clean m-HfO2(-111), one impact of a neutral 25 eV He atom, incidence along the surface normal, impact parameter 0.80 Å with respect to O at 1.2 Å depth and 1.59 Å with respect to Hf at 1.2 Å depth, surface temperature 0 K, depth counted downward from the top host atom
functional: r²SCAN molecular dynamics
remark: the total energy wasn't well conserved; one trajectory, not a mean
E_kin,proj(t = 13.1 fs): 17.74 eV
E_kin,proj(t = 15.2 fs): 19.05 eV
E_kin,proj(t = 26 fs): 4.94 eV
E_kin,proj(t = 41.7 fs): 9.61 eV
E_kin,proj(t = 85.3 fs): 2.61 eV
E_kin,proj(t = 179.6 fs): 0.46 eV

non-crystalline In-Ga oxide of metal composition In:Ga = 1:2, In atom (with a share of the trapped electrons; neighbours O at 2.12, 2.18, 2.20 and 2.26 Å; nearest metal In at 2.92 Å; 3.71 Å from the defect) at interstitial H (charge -1; as a hydroxyl; nearest metals In at 2.5 Å, In at 2.5 Å, In at 2.5 Å, Ga at 2.9 Å and Ga at 3.1 Å)
functional: r2SCAN meta-GGA
remark: a learned potential made the glass; metals trap two of the electrons, and in HSE06 such forms are almost never as stable as charge +1; includes a lasting rearrangement of the glass
increase in s-electron count within the atomic sphere relative to the same atom without the defect: 0.07

bare Ge(100), with buckled dimers (p(2×2)), reaction MgCp2 → Mg(C5H5)* + C5H5* (dissociative adsorption), A = 1.28 nm² per surface cell
functional: HSE06-D3(BJ)//r²SCAN+rVV10
remark: r2SCAN+rVV10 missed its lab check on barriers
barrier height with respect to an intermediate: 0.52 eV
E_TS − E(separated reactants): -1.00 eV
reverse activation energy from an intermediate: 0.45 eV
effective energy barrier (largest climb from any state to any later state on the path): 0.52 eV

In3AlAs4 (P-43m), Bi on Al's site, an ordered alloy
functional: DD-RSH-CAM
remark: spin-orbit coupling matters here, and is left out
double donor level (1+/2+) above E_v: 0.31 eV
double donor level (1+/2+) below E_c: 0.85 eV
donor level (0/1+) above E_v: 0.75 eV
donor level (0/1+) below E_c: 0.40 eV

a-In–Ga–Zn–O with cation ratio In:Ga:Zn = 1:2:1, O atom (bonded to 1 In, 1 Ga and 1 Zn; 3.72 Å from the defect) at interstitial H (charge +1; as a hydroxyl; nearest metals Ga at 2.4 Å, Ga at 2.5 Å, Zn at 2.9 Å, In at 3.1 Å and Ga at 3.2 Å)
functional: r2SCAN meta-GGA
remark: not checked against measurements; a learned potential made the glass; without the cell's charged background, about 0.2 eV higher per unit of positive charge; with the core hole its sign may differ
O 1s XPS binding energy shift (initial-state approximation) referenced to the mean of all O sites in the defect-free film: -0.07 eV
initial-state O 1s core-level shift (CLS) from the same atom's binding energy in the pristine structure: -0.28 eV

amorphous InGaZnO4 of low density (5.53 g/cm³), Zn atom (bonded to 4 O; 3.98 Å from the defect) (the higher in coupling of 2 such) at an O vacancy holding one H (charge -1; as H on metal; the missing O was bonded to 1 Ga and 2 Zn; nearest metals Zn at 1.2 Å, Zn at 1.8 Å, Ga at 1.9 Å, Zn at 3.3 Å and Ga at 3.8 Å)
functional: HSE06 on r²SCAN geometries
remark: such values missed their lab check; a learned potential made the glass; it may ionize in a larger cell; metals trap two of the electrons, and in HSE06 such forms are almost never as stable as charge +1
⁶⁷Zn C_Q: 26.6 MHz

bare Cu2O(111), reaction TiCl4 → TiCl3* + Cl* (dissociative adsorption), in-plane supercell area of 1.24 nm²
functional: r²SCAN+rVV10
remark: other bonds change too
μ_z(TS) − μ_z(initial surface) per cell with z pointing out of the surface: -0.14 e Å
change in the outward cell dipole on forming the adsorbed products, relative to the surface before the step: -0.07 e Å

PtAl2 (Fm-3m, no. 225), vacancy-mediated gallium diffusion, Al-site substitutional–vacancy pair, vacancy also on the Al site
functional: r2SCAN meta-GGA
remark: not checked against measurements
solute–vacancy binding energy (positive = attractive): 0.08 eV